Calculations on the reaction Ru(tmm)(CO)3 → Ru(tmm)(CO)2* + CO (Ru(tmm)(CO)3 = tricarbonyl(trimethylenemethane)ruthenium) at a full inhibitor layer of 1,2,4-triazole (bound by triazole + OH* → C2H2N3* + H2O; 3.4 per nm²), less one molecule per cell, on amorphous SiO2 surface bearing 4.1 OH groups per nm² (simulation cell cross-section 1.45 nm²) with ωB97M-V//r²SCAN+rVV10 (remark: not checked against measurements; one patch of a glass that a learned potential made; the slab has a lower form) yield a ΔE‡ relative to the separated reactants of 1.09 eV, a barrier height measured from the adsorbed state of 1.78 eV, a shift of the transition-state energy by the inhibitor, inhibited less uninhibited surface, each at its best site of 0.25 eV, a reaction energy from the separated reactants to the adsorbed products of 0.67 eV and an E(separated products) − E(separated reactants) of 0.96 eV.